Crystal & Space group & System & Method & Remark & Result \\
\hline
β-silicon carbide & - & point defect O_C, most favourable atomic arrangement for each defect charge & DD-r²SCAN & not checked against measurements & Ω_rel at q = 0 0.8 Å^3; slope of the defect formation energy versus biaxial strain in the (001) plane (tensile positive) for charge state 0 -15 meV/%; strain derivative of the defect formation energy for uniaxial stress along [110] (tensile strain positive), charge state 0, minimum over defect orientations -49 meV/%; strain derivative of the defect formation energy for uniaxial stress along [110] (tensile strain positive), charge state 0, maximum over defect orientations 34 meV/% \\
diamond cubic silicon & Fd-3m, no. 227 & point defect Ta_i, most favourable atomic arrangement for each defect charge & hybrid DFT (HSE06) & - & Ω_rel at q = 0 6.4 Å^3; slope of the defect formation energy versus biaxial strain in the (001) plane (tensile positive) for charge state 0 -49 meV/%; strain derivative of the defect formation energy for uniaxial stress along [110] (tensile strain positive), charge state 0, minimum over defect orientations -29 meV/%; strain derivative of the defect formation energy for uniaxial stress along [110] (tensile strain positive), charge state 0, maximum over defect orientations -18 meV/% \\
monoclinic hafnium oxide & P21/c, no. 14 & point defect Au_i, most favourable atomic arrangement for each defect charge & DD-r²SCAN & not checked against measurements & Ω_rel for q = +3 with EF at the valence-band maximum 13.2 Å^3; relaxation volume for q = +3, EF at the CBM 17.0 Å^3; formation energy shift per percent of tensile biaxial (001) strain, q = +3, at EF = EV -262 meV/%; slope of defect formation energy vs. tensile strain, uniaxial stress along [100], charge +3, Fermi level at the valence band edge -62 meV/% \\
α-Al2O3 & R-3c & F on O's site, in its lowest form at each charge & hybrid DFT (HSE06) & not checked against measurements & Ω_rel for q = +1 with EF at the valence-band maximum 1.7 Å^3; relaxation volume for q = +1, EF at the CBM 9.9 Å^3; formation energy shift per percent of tensile biaxial (001) strain, q = +1, at EF = EV 43 meV/%; strain sensitivity of the defect formation energy under [100] uniaxial tensile stress, signed minimum over orientations (q = +1, Fermi level at VBM) -7 meV/%; upper limit over orientations of the formation energy vs. tensile strain slope, uniaxial stress along [100], charge +1, Fermi energy at the valence band edge 26 meV/% \\
β-silicon nitride & P63/m, no. 176 & C_Si–P_Si center, most favourable atomic arrangement for each defect charge & DFT (r2SCAN) & not checked against measurements & Ω_rel at q = 0 -7.2 Å^3 \\
wurtzite aluminum nitride & P63mc, no. 186 & Li_Al–H_i center, most favourable atomic arrangement for each defect charge & DD-r²SCAN & not checked against measurements & Ω_rel at q = 0 5.8 Å^3; slope of the defect formation energy versus biaxial strain in the (001) plane (tensile positive) for charge state 0 -108 meV/%; strain derivative of the defect formation energy for uniaxial stress along [100] (tensile strain positive), charge state 0, minimum over defect orientations -59 meV/%; strain derivative of the defect formation energy for uniaxial stress along [100] (tensile strain positive), charge state 0, maximum over defect orientations -28 meV/% \\
α-quartz silica & P3221, no. 154 & B_Si–F_O center, most favourable atomic arrangement for each defect charge & hybrid DFT (HSE06) & not checked against measurements & Ω_rel at q = 0 -5.5 Å^3; slope of the defect formation energy versus biaxial strain in the (001) plane (tensile positive) for charge state 0 24 meV/%; strain derivative of the defect formation energy for uniaxial stress along [100] (tensile strain positive), charge state 0, minimum over defect orientations -6 meV/%; strain derivative of the defect formation energy for uniaxial stress along [100] (tensile strain positive), charge state 0, maximum over defect orientations 41 meV/% \\